First-principles data

unsupported 5-cation-layer ZrO2 (111) slab cleaved from the monoclinic P21/c phase, 1 HCl adsorbed on each surface per 49 Å² cell by r²SCAN+rVV10 (remark: not checked against measurements) → cation interlayer relaxation Δd_1,2 vs. bulk (counted from the surface inward, top and bottom averaged) 0.2 %, cation interlayer relaxation Δd_2,3 vs. bulk (counted from the surface inward, top and bottom averaged) 0.4 %